DFT results

monoclinic Co2GeSi (space group No. 4), (100) surface plane, film thickness 9.1 Å by PET-OMat-S (machine-learned potential) => surface energy 1.41 J/m²
orthorhombic In8CuAu (space group No. 21), (010) surface plane, film thickness 18.3 Å by DFT-PBE => surface energy 0.37 J/m²
tetragonal NbAs (space group No. 109), (110) surface plane, film thickness 4.9 Å by DFT-PBEsol => surface energy 1.80 J/m²
orthorhombic ZrGeTe4 (space group No. 36), (110) surface plane, film thickness 7.7 Å by DFT-r2SCAN (remark: doubtful: it includes the strain energy of another functional's geometry) => surface energy 0.57 J/m²
rhombohedral Al4GaSb5 (space group No. 160), (11-20) surface plane, film thickness 6.5 Å by BLYP+D3 (remark: doubtful: it includes the strain energy of another functional's geometry) => surface energy 0.74 J/m²
monoclinic Mo2W2Ta (space group No. 12), (100) surface plane, film thickness 12.9 Å by EAM (force field) => surface energy 2.92 J/m²
orthorhombic NiGe (space group No. 62), (001) surface plane, film thickness 11.5 Å by PET-OMAD-S (machine-learned potential) => surface energy 1.48 J/m²
rhombohedral In2NSb (space group No. 160), (11-20) surface plane, film thickness 7.8 Å by DFT-r2SCAN (remark: doubtful: it includes the strain energy of another functional's geometry) => surface energy 0.16 J/m²
D023-Ga3Zr, (100) surface plane, film thickness 8.0 Å by DFT-r2SCAN (remark: doubtful: it includes the strain energy of another functional's geometry) => surface energy 1.37 J/m²
tetragonal NbTi2N3 (space group No. 139), (001) surface plane, film thickness 12.8 Å by PET-MAD-S 1.6 (machine-learned potential) => surface energy 1.35 J/m²
orthorhombic TiZrSi2 (space group No. 31), (100) surface plane, film thickness 5.6 Å by DFT-PBEsol => surface energy 2.07 J/m²
CsCl-type CoFe, (110) surface plane, film thickness 9.9 Å by vdW-DF-cx (remark: doubtful: it includes the strain energy of another functional's geometry) => surface energy 2.78 J/m²
hexagonal CuLaOS (space group No. 187), (11-20) surface plane, film thickness 4.0 Å by PBE+U+D3 => surface energy 0.60 J/m²
hexagonal Al3Lu (space group No. 194), (0001) surface plane, film thickness 6.9 Å by LDA (VWN) (remark: doubtful: it includes the strain energy of another functional's geometry) => surface energy 1.38 J/m²
tetragonal In2Te5 (space group No. 87), (100) surface plane, film thickness 4.0 Å by DFT-PBEsol => surface energy 0.38 J/m²
tetragonal Ga3AsSb2 (space group No. 119), (100) surface plane, film thickness 6.3 Å by AM05 (remark: doubtful: it includes the strain energy of another functional's geometry) => surface energy 0.55 J/m²
orthorhombic SnSeS (space group No. 74), (110) surface plane, film thickness 10.6 Å by revPBE+D3(BJ) (remark: doubtful: it includes the strain energy of another functional's geometry) => surface energy 0.61 J/m²
hexagonal SnNaN (space group No. 186), (11-20) surface plane, film thickness 8.3 Å by r2SCAN+D3(BJ) (remark: doubtful: it includes the strain energy of another functional's geometry) => surface energy 1.09 J/m²
HgZnTe2 (space group P3m1), (11-20) surface, 4.5 Å film by DFT-PBE => surface energy 0.09 J/m²
WAl12 (space group Im-3), (001) surface, 3.8 Å film by DFT-PBEsol => surface energy 1.40 J/m²
orthorhombic BaCl2 (space group Pnma), (010) surface, 9.3 Å film by rSCAN (remark: doubtful: it includes the strain energy of another functional's geometry) => surface energy 0.31 J/m²
wurtzite CdTe, (10-10) surface plane, film thickness 15.9 Å by DFT-r2SCAN (remark: doubtful: it includes the strain energy of another functional's geometry) => surface energy 0.24 J/m²
monoclinic AlMg (space group No. 10), (001) surface plane, film thickness 15.1 Å by MACE-MPA-0 (machine-learned potential) => surface energy 0.58 J/m²
trigonal AlInPSb (space group No. 156), (11-20) surface plane, film thickness 6.4 Å by DFT-PBEsol => surface energy 0.42 J/m²
tetragonal In2Au (space group No. 129), (100) surface plane, film thickness 5.3 Å by r2SCAN+rVV10 (remark: doubtful: it includes the strain energy of another functional's geometry) => surface energy 0.75 J/m²
trigonal TiWN2 (space group No. 164), (11-20) surface plane, film thickness 8.6 Å by DFT-PBE => surface energy 2.45 J/m²
roquesite (InCuS2), (110) surface plane, film thickness 5.8 Å by MACE-MPA-0+D3(BJ) (machine-learned potential) => surface energy 0.68 J/m²
rhombohedral GaInAsSb (space group No. 160), (11-20) surface plane, film thickness 6.6 Å by DFT-PBE => surface energy 0.46 J/m²
In2SeS (space group Pmn21), (100) surface, 8.2 Å film by DFT-PBEsol (remark: doubtful: it includes the strain energy of another functional's geometry) => surface energy 0.48 J/m²
GaCsS2-mC16 (space group No. 15), (001) surface plane, film thickness 8.3 Å by DFT-PBE => surface energy 0.36 J/m²
monoclinic Cd5S3Se2 (space group No. 8), (010) surface plane, film thickness 4.3 Å by PET-MAD-S 1.6 (machine-learned potential) => surface energy 0.35 J/m²
tetragonal WO3 (space group No. 130), (100) surface plane, film thickness 8.0 Å by PET-OMat-S (machine-learned potential) (remark: doubtful) => surface energy 0.92 J/m²